{"compound": "cubic GaAs", "system": "Ga_As–Hᵢ complex, Cs geometry, charge q = -1", "method": "PBEsol at r2SCAN's lattice", "remark": "the cell may be too small", "average H–Ga bond length (2 bonds of the defect H, 64-site supercell, single k-point) [Å]": 1.673}
{"compound": "SiO₂(101) (α-cristobalite, single SiOH: 4.9 nm⁻²)", "system": "Sb atom (in C2H5OSb; bonded to O, and to O of the surface) of the adsorbed product of the step O-Sb(OEt)2* + H → O-Sb(OEt)* + EtOH (earlier: Sb(OEt)3 binds at O-H and loses OEt as EtOH), adsorption density 0.61 nm⁻²", "method": "PBEsol ΔSCF on r2SCAN+rVV10 geometries", "remark": "not checked against measurements; the product may have lower forms; less sure, as electrons probably drifted into a level that the hole pulls down; about the mean of a spin-split line", "core-level Sb 3d5/2 binding-energy shift (relative to Sb bonded to 3 O in gaseous Sb(OEt)3) [eV]": -0.27}
{"compound": "Ga-Zn-O in the amorphous phase (Ga:Zn at. ratio 1:5)", "system": "O atom (bonded to 3 Zn; to 4 Zn without the defect; 2.67 Å from the defect) at an O vacancy holding one H (charge +1; as H on metal; the missing O was bonded to 4 Zn; nearest metals Zn at 1.9 Å, Zn at 2.0 Å, Zn at 2.0 Å, Zn at 2.4 Å and Zn at 3.1 Å)", "method": "r2SCAN", "remark": "not checked against measurements; a learned potential made the glass; without the cell's charged background, about 0.2 eV higher per unit of positive charge; with the core hole its sign may differ", "ΔEB(O 1s, initial state) with respect to the pristine-film O average [eV]": 0.10, "defect-induced initial-state shift in the O 1s binding energy of the same atom [eV]": -0.06}
{"compound": "polar orthorhombic (Pca21) Hf₀.₅Zr₀.₅O₂ with Y on 6.25% of the cation sites and Cl on 3.12% of the anion sites", "system": "mechanically free, single Hf₁₅Zr₁₅Y₂O₆₂Cl₂ SQS, monodomain, long axis as 1, polarization as 3, sign of P taken from the fluorite reference", "method": "r2SCAN", "remark": "not checked against measurements", "elastic tensor component C44 [GPa]": 84, "elastic tensor component C55 [GPa]": 82, "elastic tensor component C66 [GPa]": 116}
{"compound": "cubic Cu", "space_group": "No. 225", "system": "Rh diffusion via vacancies, substitutional on the Cu site, paired with V_Cu", "method": "RPBE on r2SCAN geometries", "remark": "the same calculation in r2SCAN missed its lab check on differences between solutes", "diffusion activation energy at the equilibrium vacancy concentration [eV]": 2.09, "activation energy of diffusion at a fixed vacancy concentration [eV]": 1.12}
{"compound": "the reaction Si3H8* → SiH3SiHSiH3* + H* on Si-terminated PtSi(011) (axes b < a < c) precovered with 5.1 F per nm²", "system": "1.58 nm² cell", "method": "optB88-vdW//rev-vdW-DF2", "remark": "the same calculation in rev-vdW-DF2 missed its lab check on clean surfaces' barriers; any barrier to entering the layer is left out", "apparent activation barrier, referenced to the gas-phase reactant [eV]": -0.22}
{"compound": "amorphous Ga₂O₃", "system": "O atom (bonded to 3 Ga; 2.96 Å from the defect) at interstitial H (charge -1; as H on metal; nearest metals Ga at 1.5 Å, Ga at 2.5 Å, Ga at 2.8 Å, Ga at 3.2 Å and Ga at 3.4 Å)", "method": "LAK on r2SCAN geometries", "remark": "such values missed their lab check; a learned potential made the glass; usually not the lowest form at this charge", "¹⁷O QCC (C_Q) [MHz]": 6.03}
{"compound": "reaction Co(acac)2* → Co(acac)* + acac* on Co/Si-terminated CoSi(100) precovered with 3.8 I per nm²", "system": "1.56 nm² cell, acac: acetylacetonate", "method": "harmonic transition-state theory on optB88-vdW//rev-vdW-DF2", "remark": "the same calculation in rev-vdW-DF2 missed its lab check on clean surfaces' barriers; a pose with a barely broken bond is lower; an adsorbed state may be short-lived; the surface itself rearranges; the search may have missed a lower arrangement of the layer; a lower path may have been missed; only an estimate, as no saddle converged; may be too fast, as any rise to the separated fragments isn't counted", "log10 k_fwd (s⁻¹) at 200 °C": 8.9, "log10 k_fwd (s⁻¹) at 300 °C": 9.6, "log10 k_fwd (s⁻¹) at 400 °C": 10.0}
{"compound": "cubic ordered Ga₀.₂₅Al₀.₇₅P", "space_group": "No. 215", "system": "Pt_Al, alloy with ordered site occupancies", "method": "DD-RSH-CAM", "remark": "spin-orbit coupling matters here, and is left out; less sure for a partly filled d or f shell; a charge may not be stable", "ε(+/2+) − Ev [eV]": 0.10, "Ec − ε(+/2+) [eV]": 2.36}
{"compound": "Al/Ru-terminated RuAl(110) with adsorbed AlCl", "method": "optB88-vdW//rev-vdW-DF2", "remark": "the same calculation in rev-vdW-DF2 missed its lab check", "adsorption energy (negative values indicate binding) [eV]": -2.95, "formation energy, ΔE_form, using solid Al, HCl gas and H₂ gas as references [eV]": -2.75}
{"compound": "SiH₃–Cl bond-breaking step SiH₃Cl* → SiH₃* + Cl* on Si-terminated NbSi₂(10-12) with 7.8 CH₃O nm⁻² preadsorbed", "system": "supercell area of 1.53 nm²", "method": "rev-vdW-DF2", "remark": "this method missed its lab check on clean surfaces' barriers; the surface itself rearranges; an adsorbed state may be short-lived; it may split as it lands; the saddle has no imaginary mode on a rigid slab; the layer rearranges into a higher form than its reference, and a lower one may exist; the barrier may be too low, as DFT didn't follow the whole path", "activation energy (Ea) relative to the adsorbed reactant state [eV]": 1.80}
{"compound": "2H-MoSe₂", "space_group": "No. 194", "system": "Co_Mo", "method": "r2SCAN+rVV10 with HSE06 band edges", "remark": "this method missed its lab check on levels", "ZPL energy for hole capture by the -2 charge state [eV]": 1.07, "Franck-Condon shift dFC for capture of a hole by a center of charge -2 [eV]": 0.10, "mean phonon energy Eph for capture of a hole by the -2 charge state [meV]": 25, "Huang–Rhys factor S (lower bound, hole capture, q = -2)": 3.9, "classical activation energy for non-radiative capture of a hole by the defect with charge -2 [eV]": 2.51, "300 K emission peak width (FWHM) for capture of a VBM hole by the -2 charge state [eV]": 0.17}
{"compound": "MoSi2", "space_group": "I4/mmm", "system": "cleavage through a sheet of N on Si sites in the (001) plane, C11b structure, 2.44 N per nm² or 1 per 4 primitive cells of the plane, neutral cell, cut between atomic planes 1.33 Å apart, with Si outermost on both sides", "method": "r2SCAN", "rigid-body separation energy E_sep at a crack opening of 0.25 Å [J m⁻²]": 0.330, "rigid-body separation energy E_sep at a crack opening of 0.45 Å [J m⁻²]": 0.856, "rigid-body separation energy E_sep at a crack opening of 0.57 Å [J m⁻²]": 1.206, "rigid-body separation energy E_sep at a crack opening of 0.65 Å [J m⁻²]": 1.441, "rigid-body separation energy E_sep at a crack opening of 0.9 Å [J m⁻²]": 2.136, "rigid-body separation energy E_sep at a crack opening of 1.4 Å [J m⁻²]": 3.155}
{"compound": "bixbyite In₂O₃", "space_group": "No. 206", "system": "Gd_In, In site symmetry C2, defect charge 0, N_def = 1e20 cm^-3, temperature 300 K, relaxation-time approx.", "method": "r2SCAN + T-matrix and Boltzmann transport", "remark": "this method missed its lab check", "50% accumulation frequency of the lattice thermal conductivity [THz]": 1.5, "MFP at the 50% point of the phonon thermal conductivity accumulation function [nm]": 130}
{"compound": "gaseous MoF5(NiPr2)⁻", "system": "doublet, anion of: (diisopropylamido)pentafluoromolybdenum", "method": "ωB97X-D3(BJ)", "zero-point energy EZP [eV]": 5.651}
{"compound": "gas-phase ion-pair dissociation e⁻ + Nb(CF₃)Cl₄ → Nb(CF₃)Cl₃⁺ (rearranged) + Cl⁻ + e⁻", "method": "ωB97M-V//ωB97X-D3(BJ)", "remark": "not checked against measurements", "0 K thermochemical limit for the reaction [eV]": 7.60}
{"compound": "the gas-phase dissociative ionization e⁻ + BH(iPr)2 → B(iPr)2 + H⁺ + 2 e⁻", "method": "B2GP-PLYP-D3(BJ)//ωB97X-D3(BJ)", "remark": "not checked against measurements", "0 K thermochemical limit for the reaction [eV]": 17.93}
{"compound": "alpha-quartz GeO₂", "space_group": "No. 152", "system": "F_O–V_Ge complex, charge 0, spin 1/2, about C1 symmetry, nucleus: Ge with 4 O at 1.74 to 1.77 Å, 1.77 Å from the atom with the most spin", "method": "r2SCAN on HSE06 geometries", "CQ(⁷³Ge) [MHz]": 6.50, "net spin within the atom's Voronoi cell [electrons]": -0.008}
{"compound": "the gas-phase protolysis WCl6 + CH3SH → W(CH3S)Cl5 + HCl", "method": "transition-state theory with Eckart tunneling on CCSD(T)//ωB97X-D3(BJ) (ωB97X-V for some structures)", "remark": "the same calculation in ωB97M-V missed its lab check on rates; its basis overbinds saddles with such heavy atoms, so the barrier is probably too low", "decadic logarithm of the reaction rate constant in cm³ per molecule per second at 100 °C in the high-pressure limit": -26.0, "decadic logarithm of the reaction rate constant in cm³ per molecule per second at 200 °C in the high-pressure limit": -23.4, "decadic logarithm of the reaction rate constant in cm³ per molecule per second at 300 °C in the high-pressure limit": -21.7, "decadic logarithm of the reaction rate constant in cm³ per molecule per second at 400 °C in the high-pressure limit": -20.5}
{"compound": "hexagonal La₂O₃", "space_group": "No. 164", "system": "Hf_La–V_La complex, defect charge -2, O site with CN = 4, host d(O–La) = 2.37–2.45 Å", "method": "r2SCAN", "Bader charge on a single La atom at 5.9 Å from the defect centre [e]": 2.07}
{"compound": "Cl_O-doped Zn₂SnO₄ (P₄₁₂₂) at 3.12% site fraction, 1.5×10²¹ Cl/cm³", "system": "neutral charge state, periodic dopant images, 3 Zn and 1 Sn nearest neighbours, cell held at the pristine r2SCAN lattice, site symmetry 1, SOC neglected", "method": "LAK on r2SCAN geometries", "remark": "the same calculation in HSE06 missed its lab check", "calculated doped-minus-undoped band gap difference using the host-like band edges [eV]": 0.060}
{"compound": "interstitial H near the interface of Al2O3 on In-terminated InP(001)", "system": "6.1 Å into the InP from interface 2, the lower cation-terminated (001) face of InP against Al2O3, bonded to 1 P at charge +1, bonded to 1 In at charge -1", "method": "HSE06", "remark": "one site in one model", "net spin moment, q = 0 [μB]": 1, "distance from the H atom to its nearest bonded neighbor, P, in the 0 charge state [Å]": 1.442, "IAO-based partial atomic charge on H at total charge 0 [e]": 0.00, "largest local magnetic moment by Hirshfeld analysis, on In, charge state 0 [μB]": 0.32}
{"compound": "amorphous phase of In-Ga-Zn-O with 4:1:1 cation stoichiometry", "system": "Zn atom (bonded to 4 O; 3.70 Å from the defect) at an O vacancy holding one H (charge -1; as H on metal; the missing O was bonded to 2 In, 1 Ga and 1 Zn; nearest metals In at 1.7 Å, Ga at 1.8 Å, Zn at 2.3 Å, In at 2.5 Å and Zn at 3.8 Å)", "method": "LAK on r2SCAN geometries", "remark": "such values missed their lab check; a learned potential made the glass; metals trap two of the electrons, and in HSE06 such forms are almost never as stable as charge +1", "C_Q (e²qQ/h) of ⁶⁷Zn [MHz]": 20.2}
{"compound": "aqueous reaction with reactants HF and AlCl₂(PH₂)(H₂O) and products PH₃ and AlFCl₂(H₂O)", "system": "1 molar in pure water, molecules treated as undissociated, explicit solvent omitted", "method": "ωB97M-V/SMD//B3LYP-D4", "remark": "checked against only a few measurements; the continuum hydrates HF too weakly", "ΔG_rxn at 25 °C [kJ/mol]": -141.5, "reaction energy (electronic, no ZPE or thermal corrections) [kJ/mol]": -134.5}